First-principles data

We ran harmonic transition-state theory on optB88-vdW//rev-vdW-DF2 on C₂H₅* + O* -> CH₃CH* + OH* on Mo (111) (remark: the same calculation in rev-vdW-DF2 missed its lab check on barriers) and found that its log10 k_fwd (s⁻¹ per site, unit coverages) at 200 °C is 1.7, its log10 k_fwd (s⁻¹ per site, unit coverages) at 300 °C is 3.7, its log10 k_fwd (s⁻¹ per site, unit coverages) at 400 °C is 5.1 and its log10 of the reverse reaction rate per site in s⁻¹ at unit coverages and 300 °C is 8.0.

When tricarbonyl(2,3-dimethylbutadiene)ruthenium adsorbed on a full inhibitor layer of aniline (bound by aniline → C6H6N* + ½ H2; 4.5 per nm²), less one molecule per cell, on bare TiN(100) (1.78 nm² cell) is calculated with optB88-vdW//r2SCAN+rVV10 (remark: not checked against measurements), the adsorption energy of the intact molecule, negative when bound is -0.69 eV.